* (0001) SiGe surface (R-3m, #166), H-terminated 19.4 Å slab: DFT (PBE) slab thickness between the outermost non-H nuclei 16.84 Å, minimum interatomic distance excluding H atoms 2.360 Å
* diamond-cubic Ge (Fd-3m), (110) surface, 12.1 Å film, hydrogen-capped: DFT (PBEsol) slab thickness between the outermost non-H nuclei 9.961 Å, minimum interatomic distance excluding H atoms 2.441 Å
* (001) diamond cubic silicon surface, H-terminated 17.8 Å slab: DFT (PBE) slab thickness between the outermost non-H nuclei 16.36 Å, minimum interatomic distance excluding H atoms 2.356 Å